Simulation summary

According to ωB97M-V/SMD//B3LYP-D4, the transition state for acid hydrolysis of the Zn-Te bond of Zn(OH)(H2O)2-TeH (a ZnTe cluster model) by H3O⁺ in water (3 further explicit waters, etchant at 1 mol/L, hydrolysis; at this point: Zn-Te breaks) has a Wiberg bond order between the central Zn and the leaving Te of 0.04, a partial charge on the central Zn from IAO population analysis of 1.56 e and an IAO atomic charge on the departing Te atom of -0.79 e.